| Compound | System | Theory | Remark | Result |
|---|---|---|---|---|
| Si(100)-(2×1), with one H on each dimer atom | etch step (*Si)SiF3 + HF(g) → *SiH + SiF4(g) (HF breaking the last Si-Si back bond; once the site has reacted with 2 HF), 1.18 nm² cell | rev-vdW-DF2//r2SCAN+rVV10 | not checked against measurements | binding energy of the reactant on the surface before reaction (negative if bound) -0.21 eV; reaction energy from the separated reactants to the separated products -1.37 eV; reaction energy with products still adsorbed, relative to the separated reactants -1.60 eV; E_des of the gaseous product 0.23 eV |
| α-cristobalite SiO₂(101) with a surface F concentration of 4.9 × 10¹⁴ atoms/cm² | etch step (*O)2SiF2 + HCl(g) → (*O)SiClF2 + *OH (HCl breaking the Si-O back bond; once the site has reacted with 1 HF), 1.63 nm² cell | HSE06-D3(BJ)//r2SCAN+rVV10 with a CCSD(T) cluster correction | not checked against measurements | initial-state adsorption energy E_ad (negative for binding) -0.18 eV; ΔE_rxn from isolated reactants to product 0.49 eV |